Simulation summary

Calculations on the reaction GeCl4(g) → GeCl3* + Cl* (dissociative adsorption; GeCl3 goes to the Ge atom and Cl to the Sn atom) at the two atoms of one dimer (bare Ge and bare Sn) on H-terminated Ge(001)-(2×1) except at the reaction site (cell cross-section 2.56 nm² parallel to the surface) with r2SCAN+rVV10 (remark: the saddle covers only part of the step) yield a Ge-Ge distance at the transition state (a bond that the reaction forms) of 4.04 Å, a Cl-Sn distance at the transition state (a bond that the reaction forms) of 2.92 Å, a Ge-Cl distance at the transition state (a bond that the reaction breaks) of 2.26 Å and a lower bound on the transition state's imaginary frequency of 126 cm-1.